Computed values

Crystal; Space group; Method; Result
Zr5Ru intermetallic; C2/m; r²SCAN; "nearest neighbours (Zr–Ru) 2.73 Å; nearest neighbours (Zr–Zr) 3.06 Å"
lithium thallium titanium selenide Li3TlTiSe4; P-43m; r2SCAN+rVV10; "nearest neighbours (Ti–Se) 2.37 Å; nearest neighbours (Li–Se) 2.64 Å; nearest neighbours (Tl–Se) 3.10 Å"
ZrPd8Sn2; C2/m; r²SCAN; "nearest neighbours (Pd–Sn) 2.64 Å; nearest neighbours (Zr–Pd) 2.76 Å; nearest neighbours (Pd–Pd) 2.77 Å"
thallium thorium fluoride Tl3ThF7; Cmcm; r²SCAN; "nearest neighbours (Th–F) 2.27 Å; nearest neighbours (Tl–F) 2.42 Å; nearest neighbours (F–F) 2.45 Å"
SrGa4Sn2 intermetallic; C2/c; r²SCAN; "nearest neighbours (Ga–Ga) 2.64 Å; nearest neighbours (Ga–Sn) 2.70 Å; nearest neighbours (Sr–Ga) 3.11 Å"
HfPtCuGa; F-43m; r²SCAN; "nearest neighbours (Hf–Cu) 2.73 Å; nearest neighbours (Hf–Pt) 2.73 Å; nearest neighbours (Pt–Ga) 2.73 Å"
NbNi9In2; P4/mmm; r²SCAN; "nearest neighbours (Nb–Ni) 2.54 Å; nearest neighbours (Ni–Ni) 2.54 Å; nearest neighbours (Ni–In) 2.60 Å"
Hf2NbAg intermetallic; P4/mmm; r²SCAN; "nearest neighbours (Hf–Nb) 2.91 Å; nearest neighbours (Hf–Ag) 2.99 Å"
strontium nickel germanide Sr3Ni4Ge4; Immm; r²SCAN; "nearest neighbours (Ni–Ge) 2.38 Å; nearest neighbours (Sr–Ni) 3.15 Å"
vanadium telluride V5Te8; P-3m1; r2SCAN+rVV10; nearest neighbours (V–Te) 2.74 Å
rubidium molybdenum chloride Rb2MoCl6; R-3m; r2SCAN+U+rVV10; "nearest neighbours (Mo–Cl) 2.40 Å; nearest neighbours (Rb–Cl) 3.50 Å"
Ni5Rh2Zn intermetallic; Fmmm; r²SCAN; "nearest neighbours (Ni–Rh) 2.49 Å; nearest neighbours (Ni–Ni) 2.50 Å; nearest neighbours (Ni–Zn) 2.54 Å"